{"compound": "Mg2Pd8P", "space_group": "P4/mmm, tetragonal", "method": "r2SCAN meta-GGA", "avg. Bader vol. (Mg) [Å^3]": 5.4, "avg. Bader vol. (Pd) [Å^3]": 17.9, "avg. Bader vol. (P) [Å^3]": 12.1}
{"compound": "CoGa2O4", "space_group": "P4_122, tetragonal", "method": "r2SCAN+U", "Co-site Vzz [×10²¹ V/m²]": -10.1, "Co quadrupolar asymmetry parameter ηQ": 0.96, "Co quadrupolar coupling constant CQ (absolute value) [MHz]": 103, "highest pure quadrupole resonance frequency of cobalt [MHz]": 19.8}
{"compound": "Ca2Pd3ZnSi4", "space_group": "P-4m2", "method": "r2SCAN meta-GGA", "average Bader charge of Ca [e]": 1.41, "average Bader charge of Pd [e]": -1.15, "average Bader charge of Zn [e]": 0.08, "average Bader charge of Si [e]": 0.14}
{"compound": "HfCu2Zn", "space_group": "P6_3/mmc, hexagonal", "method": "r2SCAN meta-GGA", "stiffness matrix element C11 [GPa]": 229, "stiffness matrix element C12 [GPa]": 112, "stiffness matrix element C13 [GPa]": 84.9, "stiffness matrix element C33 [GPa]": 264, "stiffness matrix element C44 [GPa]": 54.8}